[r²SCAN] BaV12S16 [Cm]: dNN(V–S) = 2.38 Å, dNN(Ba–S) = 3.15 Å
[r2SCAN+rVV10] IrMgSr₂ [R3m]: dNN(Mg–Ir) = 2.59 Å, dNN(Sr–Ir) = 3.26 Å, dNN(Sr–Mg) = 3.27 Å